Computed values

zinc oxide (ZnO) (#186), wurtzite-type, compressed along [2-1-10] with transverse and shear stresses relaxed to zero / r²SCAN / length of the most stretched Zn–O bond at 10% compressive strain: 1.962 angstrom / length of the most stretched Zn–O bond at 12% compressive strain: 1.961 angstrom